crystal & space group & case & theory & remark & result \\
\hline
reaction Al(N(CH3)2)(EtCp)* → Al(EtCp)* + N(CH3)2* on Al/Ir-terminated IrAl(110) & - & - & rev-vdW-DF2 & this method puts whole depositions too far uphill & ΔE of reaction with adsorbates at infinite separation 0.32 eV \\
zinc blende AlAs & F-43m & F at the As position, neutral, F relaxed off the site, like an interstitial beside a vacancy, 1e20 defects/cm³ & PBEsol (partly with r2SCAN force constants) + T-matrix and Boltzmann transport & the same calculation in r2SCAN missed its lab check & reduction in lattice thermal conductivity at 300 K 66 %; added lattice thermal resistivity Δ(1/κ$_{L}$) at 300 K 28 m K/kW \\
Ru-for-Al substitution at the (211) twin boundary in θ-CuAl$_{2}$ & - & one solute atom per 0.74 nm² & RPBE & not checked against measurements & change in Griffith work of interfacial separation per solute atom (Rice-Wang, negative if embrittling), solute at the energetically preferred site on either fracture surface 0.25 eV \\
rock salt MgO & - & Ba at the Mg position, neutral & r2SCAN + T-matrix and Boltzmann transport & this method missed its lab check & κ$_{ph}$ (T = 300 K, n$_{def}$ = 1 × 10¹⁷ cm⁻³) 53.7 W/m-K; κ$_{L}$ at 300 K with 1 × 10¹⁸ defects/cm³ 53.2 W/m-K; phonon contribution to the thermal conductivity at 300 K with 1 × 10¹⁹ defects per cm³ 49.4 W/m-K; lattice thermal conductivity (LTC) with 1 × 10^20 defects/cm^3 at T = 300 K 33.9 W/m-K; lattice thermal conductivity (LTC) with 1 × 10^21 defects/cm^3 at T = 300 K 12.8 W/m-K \\
amorphous Si3N4 with 4.3 NH2 and 4.3 NH per nm² & - & bis(ethylcyclopentadienyl)ruthenium adsorbed on a full inhibitor layer of butyltrihydroxysilane (bound by Si(nBu)(OH)3 + NH2* → SiC4H11O3* + NH3; 3.4 per nm²), 1.16 nm² cell, gas at 10 Pa & transition-state theory on ωB97M-V//r2SCAN+rVV10 & not checked against measurements; one patch of a glass that a learned potential made; the slab has a lower form; with estimated vibrations & base-10 logarithm of the equilibrium fractional coverage of the intact adsorbate at 250 °C, without reactions -4.3 \\
Ti(OH)$_{4}$(H$_{2}$O)$_{2}$ + C$_{9}$H$_{7}$NO = Ti(C$_{9}$H$_{6}$NO)(OH)$_{3}$(H$_{2}$O) + 2 H$_{2}$O (aqueous) & - & ligand, in any protonation state: 8-hydroxyquinolinate & PBE0-D3(BJ)/SMD//B3LYP-D4 with no outer waters & not checked against measurements, and ωB97M-V/SMD's mean absolute error on binding constants is 8.1 log units & log K at 25 °C 9.9 \\
gas-phase oxidative addition Rh(Me-amd)(CO)2 + H2 → RhH2(Me-amd)(CO)2 & - & Me-amd: N,N'-dimethylacetamidinate & PBE0-D3(BJ)//ωB97X-D3(BJ) & the same calculation in ωB97M-V missed its lab check on transition metals' reaction enthalpies & ΔH of reaction at 298 K 35.1 kJ mol⁻¹ \\
Σ5 (210)[001] symmetric tilt grain boundary in fluorite CoSi2 & - & - & r²SCAN & not checked against measurements; a lower structure may exist & interfacial energy of the grain boundary 0.944 J/m²; excess volume per unit area -0.14 Å \\
reaction NH$_{2}$OH + Si(OH)(OSiH$_{3}$)$_{3}$ → Si(ONH$_{2}$)(OSiH$_{3}$)$_{3}$ + H$_{2}$O in aqueous solution & - & undissociated molecules at 1 mol/L in pure water, no explicit solvent & ωB97M-V/SMD//B3LYP-D4 & checked against only a few measurements & reaction free energy at 25 °C 11.5 kJ mol⁻¹; electronic energy change of the reaction -5.7 kJ mol⁻¹ \\
amorphous In-Ga-Zn oxide (In:Ga:Zn = 2:1:1) & - & Zn atom (bonded to 4 O; 3.22 Å from the defect) at an O vacancy holding two H (charge 0; as two H on metals; the missing O was bonded to 2 In and 2 Zn; nearest metals Zn at 2.0 Å, In at 2.1 Å, In at 2.2 Å, Zn at 2.5 Å and Zn at 3.4 Å) & r²SCAN & not checked against measurements; a learned potential made the glass; with the core hole its sign may differ & initial-state Zn 1s core-level binding energy shift relative to the Zn average in the defect-free film 0.06 eV; initial-state contribution to the Zn 1s binding energy shift, referenced to the same atom with no defect present 0.19 eV \\
the gas-phase silylation RhCl(CO)2 + Si2H6 → Rh(SiH3)(CO)2 + SiH3Cl & - & - & PBE0-D3(BJ)//ωB97X-D3(BJ) & not checked against measurements; the saddle lies below the separated products & H(TS) − H(separated reactants) at 298 K on the singlet (S = 0) surface -92.3 kJ mol⁻¹ \\
the aqueous cleavage of the Si-O bond of Si(OH)-O at a corner of the cube Si8O12, whose other corners bear H (a cluster model of SiO2) by F⁻ & - & 3 further explicit waters, etchant at 1 mol/L, associative path & ωB97M-V/SMD//B3LYP-D4 & this method missed its lab check; the change with temperature is unreliable; B3LYP-D4 and ωB97M-V disagree, so the saddle may be misplaced & ΔG‡(80 °C, largest rise from reactants or any earlier minimum) 122.8 kJ mol⁻¹; base-10 logarithm of the per-bond Eyring rate in s⁻¹ at 80 °C and an etchant concentration of 1 mol L⁻¹ -5.3 \\
protolytic elimination of HCl from ScCl$_{3}$ + N$_{2}$H$_{4}$ to form Sc(NH$_{2}$NH)Cl$_{2}$ in the gas phase & - & - & PW6B95-D3(BJ)//ωB97X-D3(BJ) & the same calculation in ωB97M-V missed its lab check on transition metals' reaction enthalpies & ΔH of reaction at 298 K 22.9 kJ mol⁻¹ \\
a-InGaZnO$_{4}$ (cooling rate 270 K/ps) & - & O atom (of a hydroxyl; neighbours Zn at 2.08 Å (which has 4 O), In at 2.22 Å (6 O), In at 2.25 Å (6 O); H at 0.971 Å; 0.97 Å from the defect) at interstitial H (charge +1; as a hydroxyl; nearest metals In at 2.7 Å, Zn at 2.8 Å, In at 2.8 Å, In at 3.1 Å and In at 3.1 Å), 1 eV broadening, energy scale calibrated to ZnO's measured peak & r2SCAN with half a core hole & not checked against measurements; a learned potential made the glass; includes a lasting rearrangement of the glass & σ$_{peak}$ (O K-edge absorption, 1st of 2 peaks) 1.41 Mb; absolute height of the 2nd of 2 peaks in the oxygen K-edge absorption spectrum 0.44 Mb \\
cubic Ge & Fd-3m & H_i at the Lomer dislocation, Burgers vector 1/2⟨110⟩, line along ⟨110⟩, glide plane (001), core structure: 5/7 ring, one defect per 16.1 Å of line & dielectric-dependent r2SCAN hybrid on r2SCAN geometries & the same calculation in r2SCAN missed its lab check in Si; an electronic state is unsure; the crystal between the cell's cores is strongly sheared & binding energy to the dislocation, positive if they attract, Fermi level 12% of the way up the gap, charge 0 at the core and +1 in the bulk 0.65 eV \\
elementary step CH$_{2}$NH$_{2}$* + * → CH$_{2}$NH* + H* on Mo(321) & - & - & rev-vdW-DF2 & - & N-H bond length in the transition state (breaking bond) 1.34 Å; ν‡ (magnitude of the imaginary frequency, fixed slab) 1272 1/cm; q$_{ads}$(TS), net Bader charge -0.73 e; ZPVE correction to the forward barrier height -0.23 eV \\
bare W(110) & - & reaction [C2H5S]* + Mo(CO)6 → [C2H5S]Mo(CO)5* + CO at a full inhibitor layer of ethanethiol (bound by EtSH → C2H5S* + ½ H2; 6.1 per nm²), 1.48 nm² cell, gas at 10 Pa & transition-state theory on optB88-vdW//r2SCAN+rVV10 & not checked against measurements; from a constrained structure, not a true saddle; with estimated vibrations & lg(k/s⁻¹) for the reaction starting from the adsorbed state, 250 °C -33.7 \\
TiO$_{2}$ in the rutile structure & - & (001) film clamped to the lattice of SnO2, space group I-4, the ideal rutile cell's axes a ≤ b, single domain at 0 K and fixed strain & LDA & the same calculation in r2SCAN+rVV10 missed its lab check; undoped rutile TiO2 comes out much too soft & through-thickness large-signal dielectric constant κ for a ±1 MV/cm field swing 197; out-of-plane ΔP at 1 MV/cm 17.38 μC/cm2; energy density ∫E dP on charging to 1 MV/cm along the surface normal 8.95 J/cm³ \\
the gas-phase reaction MoOF4 + HOSiH2OSiH2OH → MoO(OSiH2OSiH2OH)F3 + HF & - & second reactant: a molecular model of a pair of neighbouring silanols; surface modeled: silica & ωB97X-D3(BJ) & the new group bends back onto the metal, which a surface may not allow & entropy change of the reaction at 298 K and 1 bar -49.9 J/(mol K); ΔZPE of reaction -3.5 kJ mol⁻¹ \\
CHCHCCH* → C$_{2}$H$_{2}$* + CHC* on Si-terminated IrSi(011) (b < a < c) & - & - & RPBE//rev-vdW-DF2 & not checked against measurements & ΔE of reaction with adsorbates at infinite separation 0.98 eV \\
polar orthorhombic (Pca21) ZrO$_{2}$ with Ba on 6.25% of the cation sites and W on 6.25% of the cation sites & - & stress-free, one quasi-random Zr28Ba2W2O64 cell & r2SCAN+rVV10 & - & average effective coordination number of O 3.0; mean bond distance of O to its bonded neighbours 2.118 Å \\
bare Ru(0001) & - & HfI4 adsorbed on a full inhibitor layer of bis(dimethylamino)dimethylsilane (bound by SiMe2(NMe2)2 → SiC6H17N2* + ½ H2; 1.9 per nm²), 1.57 nm² cell, gas at 10 Pa & transition-state theory on optB88-vdW//r2SCAN+rVV10 & not checked against measurements; it binds more strongly between the inhibitors; with estimated vibrations & base-10 logarithm of the equilibrium fractional coverage of the intact adsorbate at 250 °C, without reactions -8.9 \\
monoclinic Ga$_{2}$O$_{3}$ & - & Cd at the Ga position, on the 4i site with 6 O neighbours at a mean 2.00 Å & HSE06 & may be too shallow; not checked against measurements & zero-phonon line energy E$_{ZPL}$ for capture of an electron by the defect with charge 0 3.26 eV; Franck–Condon relaxation energy on electron trapping by the 0 charge state 0.71 eV; mean phonon energy of the q → q − 1 electron-capture transition with q = 0 65 meV; lower-bound estimate of the Huang–Rhys parameter S for electron trapping in charge state 0 10.9; classical barrier for electron capture by multiphonon emission at a center of charge 0 2.32 eV; PL peak position for radiative electron capture by the 0 charge state 2.56 eV \\
a free-standing (111) film of 5 cation layers cut from monoclinic (P21/c) HfO2 & - & with 6 H2O taken up on each face per 49 Å² cell & r2SCAN+rVV10 & not checked against measurements & effective coordination number (ECoN) of cation layer 1, counted from the surface (average of the two surfaces) 6.8; effective coordination number (ECoN) of cation layer 2, counted from the surface (average of the two surfaces) 6.7; effective coordination number (ECoN) of cation layer 3, counted from the surface (average of the two surfaces) 6.7 \\